First-principles data

Within PBE, a Vac_{Ba}^0 center in matlockite-type BaFCl in No. 129 (24-atom cell) is found to have a M_tot per cell of 2 μ_B and a largest on-site spin moment of 0.142 μ_B.